The reaction MoOF3* + H2 → MoHOF2* + HF on SiOCH modeled as methylated amorphous SiO2 with 2.8 Si-CH3 and 1.4 OH groups per nm², following O-H* + MoOF4 → O-MoOF3* + HF (cell footprint 1.45 nm², gas pressure set to 10 Pa) was studied in transition-state theory on HSE06-D3(BJ)//r2SCAN+rVV10 (remark: not checked against measurements; one patch of a glass that a learned potential made; the reference surface relaxed to a lower form; the slab may have a lower form), where its log₁₀ of the net reaction rate per surface site (s⁻¹) at 150 °C, side reactions ignored equals -15.9, its log₁₀ of the net reaction rate per surface site (s⁻¹) at 250 °C, side reactions ignored equals -12.4, its log₁₀ of the net reaction rate per surface site (s⁻¹) at 350 °C, side reactions ignored equals -10.0 and its log₁₀ of the net reaction rate per surface site (s⁻¹) at 450 °C, side reactions ignored equals -8.3.
the aqueous conversion of [Cu(C10H12N2O8)]²⁻ (distorted octahedral, doublet, ligand bound by 2 amine N and 4 carboxyl O) to [Cu(C10H12N2O8)(H2O)]²⁻ (octahedral, doublet, ligand bound by 2 amine N and 3 carboxyl O) (balanced by liquid water; ligand, in any protonation state: ethylenediaminetetraacetate) was studied in PBE0-D3(BJ)/SMD//B3LYP-D4 with no outer waters (remark: not checked against measurements), where its change in standard Gibbs free energy at 25 °C equals 11.0 kJ mol⁻¹.
The C–H complex (C_Si–H_i) in β-silicon nitride (charge 0, spin 1/2, about Cs symmetry, nucleus: C with 3 N at 1.44 to 1.47 Å, part of the defect and with the most spin) was studied in r2SCAN on HSE06 geometries (remark: this charge is never the stable one; in a test radical the isotropic part was over 25% off the all-electron value), where its ¹³C Fermi contact term a equals 296 MHz and its axial component b of the carbon-13 hyperfine tensor (A∥ = a + 2b) equals 73.8 MHz.
a T-phase (P42/nmc) HfO2 (110) film with 6 layers of metal ions and vacuum on both sides (indices for (a, b, c) = (3.6, 3.6, 5.2) Å, 1 H2O(ads) per 26 Å² on each side) was studied in one-shot HSE06 on r2SCAN+rVV10 orbitals and geometries (remark: not checked against measurements; it may have no barrier to the lower form; the bare film was held to its symmetry; sensitive to the arrangement of H; only metastable), where its ionisation potential shift relative to the clean slab (measured from the bulk valence band maximum, averaged over the two faces) equals -0.98 eV.
Within non-spin-polarized r2SCAN+rVV10//rev-vdW-DF2 in VASP, the reaction AlH2(acac)* → AlH(acac)* + H* on Ru(0001) (acac: acetylacetonate) (remark: the same calculation in rev-vdW-DF2 missed its lab check; these minima needn't be the lowest) is found to have a forward activation energy from the local minimum immediately preceding the transition state of 0.071 eV and a reverse barrier from the local minimum just after the transition state of 0.028 eV.
Within r2SCAN on HSE06 geometries, P substituting for O (PO) in IGZO (InGaZnO4) [P2/m] (Ga and Zn ordered in rows, charge +2, spin 1/2, on the O site with 2 Ga and 2 Zn at a mean 2.03 Å, about C1 symmetry, nucleus: Zn with 3 O at 1.83 to 1.99 Å and 1 P at 2.30 Å, 2.3 Å from the atom with the most spin) (remark: this charge is never the stable one) is found to have a C_Q(⁶⁷Zn) of -43.4 MHz and a net unpaired spin inside the atomic Voronoi polyhedron of 0.116 electrons.
The 30° Shockley partial dislocation in indium phosphide (InP) [F-43m] (Burgers vector 1/6⟨112⟩, line along ⟨110⟩, glide plane (111), core structure: glide set, unreconstructed, dipole array with cores 20 Å apart) was studied in DFT-r2SCAN (remark: not checked against measurements; the cell has little or no gap, so it may not be converged), where its minimum In-P bond length in the P core equals 2.49 Å and its max. In-P bond length, P core equals 2.84 Å.
[AlF3(H2O)3] + F⁻ = [AlF4(H2O)2]⁻ + H2O in water was studied in PBE0-D3(BJ)/SMD//B3LYP-D4 with 12 explicit outer waters (remark: the same calculation in ωB97M-V/SMD missed its lab check; the method's mean absolute error on like measurements is 2.2 log units), where its log stability constant (log₁₀ K) at 25 °C equals 2.6.
The etch reaction 1/2 La2O3(s) + 3 HCl(g) + PEt3(g) → LaCl3(PEt3)(g) + 1.5 H2O(g) of bulk La2O3 crystal [P-3m1] was studied in rev-vdW-DF2//r2SCAN+rVV10 (remark: only r2SCAN+rVV10 has a lab check's verdict), where its energy change of the overall reaction per etched atom equals -0.75 eV.
Within DFT (LDA), rutile TiO2 with 2 Y for Ti and 1 O vacancy in 16 formula units (lowest arrangement found, stress-free, space group P1, the ideal rutile cell's axes a ≤ b) (remark: the same calculation in r2SCAN+rVV10 missed its lab check; the rutile cell is partly reconstructed; the rutile cell can't hold a distortion that may lower it; the cell is polar, so this may be a frozen ferroelectric's response; undoped rutile TiO2 comes out much too soft) is found to have a soft TO mode frequency for E ∥ a of 57 1/cm, a wavenumber of the soft transverse optical phonon polarised along b of 53 1/cm, a soft-mode frequency (E ∥ c) of 53 1/cm, a soft-mode fraction of the ionic dielectric tensor component ε_ion,aa of 0.16, a ratio of the soft-mode dielectric strength to the ionic permittivity along b of 0.12 and a soft-mode dielectric strength normalised to the sum over all polar phonons (E ∥ c) of 0.38.
Within PBEsol on r2SCAN+rVV10 geometries, substitutional Bi_Hf defect at the (010) 180° domain wall of Pca2_1 Hf0.5Zr0.5O2 (sign change of the tetragonal order parameter at a locally Pbca wall, polar sheets in register, layer-by-layer cation order along c, charge -1 defect at (x, y, z) = (0, 0, 0) of the nonpolar parent cell, one every 53 Å² of wall, O crosses the metal plane during wall migration) (remark: not checked against measurements) is found to have a DW migration barrier, defect-free, same wall area of 0.729 eV.
SiHCH3(ads) → SiCH3(ads) + H(ads) on the Cu(111) surface was studied in rev-vdW-DF2 (remark: not checked against measurements), where its ΔE_r (each adsorbed species calculated separately) equals -0.07 eV.
Within r2SCAN+rVV10, Ge_W in free-standing monolayer 2H-WS2 (remark: such values missed their lab check) is found to have a (2-/-) CTL above the VBM of 1.94 eV, a (2-/-) CTL below the CBM of 0.04 eV and a vacuum-aligned ε(-1/-2) of -4.01 eV.
Within RPBE at r2SCAN's lattice, Y on Al's site next to interstitial H in α-Al2O3 [R-3c] (charge -1, C3 symmetry) is found to have a H–Al bond length at the defect of 1.600 Å.
An O atom (bonded to 2 In and 2 Zn; 2.34 Å from the defect) at an O vacancy holding two H (charge 0; as two H on metals; the missing O was bonded to 3 In and 1 Zn; nearest metals In at 2.1 Å, Zn at 2.3 Å, In at 2.5 Å, In at 2.6 Å and Zn at 3.4 Å) in In-Ga-Zn oxide (amorphous, 1:1:2 metal atomic ratio) was studied in DFT-r2SCAN (remark: such values missed their lab check; a learned potential made the glass; includes a lasting rearrangement of the glass), where its electric quadrupole coupling constant C_Q of the O-17 nucleus equals 2.67 MHz and its electric field gradient asymmetry parameter equals 0.36.
Within RPBE//rev-vdW-DF2, conversion of the ring species cyclo[CCH2CH2CHCCHCH2CH]* to cyclo[CCCH2CH2CCHCH2CH]* with release of H* onto Ir(111) is found to have an E_a from the adsorbed reactant of 0.36 eV.
Within PBEsol + transition-state theory with r2SCAN vibrations, the Al adatom on Al/Ni-terminated D513 Ni2Al3(11-20) (without surface reconstruction) (remark: the same calculation in r2SCAN missed its lab check on pure metals' adatoms; its lowest form is Al on Ni's site plus Ni adatom; this ideal face wouldn't be stable in equilibrium) is found to have a log10 of the single-defect diffusivity in the [001] direction in cm² s⁻¹ at 300 °C of -6.4.
Within r2SCAN+rVV10, ZrO2 (polar orthorhombic, No. 29) doped with La and W on 6.25% and 3.12% of the cation sites respectively (stress-free, Zr29La2WO64 SQS supercell, one configuration) (remark: not checked against measurements) is found to have a theoretical E_g (counting any defect levels) of 3.00 eV.
Within HSE06 (relaxed in HSE06), interstitial F in amorphous In-Ga oxide (In:Ga = 3:1) (at a site where it rests at charge -1 as a fluoride ion, with F bonded to Ga at 2.05 Å, Ga at 2.07 Å, In at 2.19 Å, Fermi level at the conduction band minimum, against ½F2) (remark: a learned potential made the glass; not checked against measurements; one site in one model) is found to have a defect formation energy E^f[X^q] for q = -1 of -2.42 eV.
Within CCSD(T)//PBE0-D3(BJ), the gas-phase reaction S(NMe2)2 → SH(NMe2) + MeN=CH2 (remark: not checked against measurements) is found to have a reaction enthalpy at 298 K of 53.8 kJ mol⁻¹.
Within DFT-HSE06, a Si atom (bonded to 1 H at 1.46 Å and 3 O at 1.60 to 1.63 Å; 4.3 Å into the amorphous SiO2 from the interface) in a stack of SiO2 on Si0.75Ge0.25(110) pseudomorphic to Si (remark: one small model of the interface) is found to have a ground-state Si partial charge from intrinsic atomic orbitals of 1.58 e.
Within r2SCAN+rVV10, Mn_Zr point defect in suspended monolayer 1T-ZrSe2 (remark: not checked against measurements) is found to have a formation energy when neutral (from α-Mn and hcp Zr) of 3.11 eV.
The (201) surface of PtSi [Pnma] (outer planes as cut: Si/Pt/Pt/Si at depths of 0.0/0.1/1.1/1.2 Å, axes: 5.7 × 3.6 × 6.0 Å) was studied in optB88-vdW//rev-vdW-DF2 (remark: not checked against measurements), where its workfunction equals 5.32 eV. Experiment gives PtSi (Pnma) a work function of 5.4 eV (300 K).
the exchange reaction SiH2Cl2(g) + Al(CH3)3(g) → SiH2ClCH3(g) + Al(CH3)2Cl(g) was studied in r2SCAN-D4//ωB97X-D3(BJ) (remark: not checked against measurements), where its enthalpy of reaction at 298 K equals -88.0 kJ mol⁻¹.
Within harmonic transition-state theory on RPBE//rev-vdW-DF2, decomposition of adsorbed CHC to adsorbed CH and adsorbed atomic carbon on Si-terminated CoSi2(111) is found to have a 200 °C forward rate constant, log10(k/s⁻¹) of -6.7, a 300 °C forward rate constant, log10(k/s⁻¹) of -3.3 and a 400 °C forward rate constant, log10(k/s⁻¹) of -0.8.
Within r2SCAN ΔSCF on r2SCAN+rVV10 geometries, an F atom (in F4Mo; bonded to Mo, and to W of the surface; one of 3 alike) of reacted MoF6 (split into F4Mo (on W) and 2 × F (on W)) on clean W(110) (surface coverage 0.88 nm⁻²) (remark: not checked against measurements; other products may be lower) is found to have a chemical shift of the fluorine 1s binding energy relative to fluorine bonded to molybdenum in MoF6 vapour, corrected by adding the work function of the adsorbate-free surface of -3.80 eV, an initial-state contribution to the F 1s core-level shift relative to F bonded to Mo in gas-phase MoF6, with the work function of the adsorbate-free surface added of -1.00 eV and a final-state component ΔE_final of the F 1s shift from F bonded to Mo in MoF6 gas, after addition of the work function of the surface without adsorbate of -2.80 eV.
the addition reaction MoO2Br2 + NH3 → Mo(NH2O)(OH)Br2 in the gas phase was studied in transition-state theory with Eckart tunneling on ωB97M-V//ωB97X-D3(BJ) (remark: not checked against measurements; part of the path wasn't followed, so the barrier may be higher; needs a change of spin, so may be far slower; may be far slower at low pressure), where its decadic logarithm of the limiting high-pressure reaction probability per collision for the S = 1 pathway at 100 °C equals -41.6, its decadic logarithm of the limiting high-pressure reaction probability per collision for the S = 1 pathway at 200 °C equals -33.8, its decadic logarithm of the limiting high-pressure reaction probability per collision for the S = 1 pathway at 300 °C equals -28.7 and its decadic logarithm of the limiting high-pressure reaction probability per collision for the S = 1 pathway at 400 °C equals -25.1.
gaseous Ga(NMe2)3 (name: tris(dimethylamido)gallium) was studied in r2SCAN-D4//ωB97X-D3(BJ) (remark: this method's mean absolute error is over its lab check's limit), where its IE_v equals 6.96 eV.
an O vacancy in a stack of amorphous ZrO2 between Pt(111) electrodes (3.9 Å from the electrode's outer plane at interface 1, in the amorphous ZrO2, at a site bonded to 3 Zr, 9.9×10¹³ per cm²) was studied in LAK (remark: one site in one model; includes another atom's leaving its site; run without spin), where its electron transfer to the electrode from the defect (QTAIM/Bader), number of electrons equals 0.83.
the gas-phase reaction BiH2Et → BiH2 + Et was studied in a collision-limit estimate on CCSD(T)//PBE0-D3(BJ) (remark: not checked against measurements), where its log10(k∞,max/s⁻¹) at 200 °C equals -2.5, its log10(k∞,max/s⁻¹) at 300 °C equals 1.2 and its log10(k∞,max/s⁻¹) at 400 °C equals 3.8.
Within r2SCAN+rVV10, polar orthorhombic (Pca21) Hf0.5Zr0.5O2 with La on 6.25% of the cation sites and compensating vacancies on 1.56% of the O sites (clamped to the polar phase's (111) plane at +3% biaxial strain, in its own lowest orientation, one quasi-random Hf15Zr15La2O63 cell) is found to have a volume per cation site of 35.27 Å³ and a mean in-plane stress (tensile positive) of 7.8 GPa.
Interstitial N (N_i) in ordered Hf0.5Zr0.5O2 [Pc] (polar orthorhombic phase, Hf and Zr in alternate (001) planes, charge 0, spin 1/2, about C1 symmetry, nucleus: N with 1 O at 1.34 Å, 1 Hf at 2.11 Å and 2 Zr at 2.12 to 2.89 Å, part of the defect and with the most spin) was studied in DFT-HSE06, where its ¹⁴N principal hyperfine coupling constant (smallest in magnitude) equals -10.5 MHz, its ¹⁴N principal hyperfine coupling constant (middle by magnitude) equals -13.4 MHz, its largest-magnitude principal component of the nitrogen-14 hyperfine interaction equals 100 MHz and its core-polarization contribution to the ¹⁴N isotropic hyperfine coupling constant equals -37.3 MHz.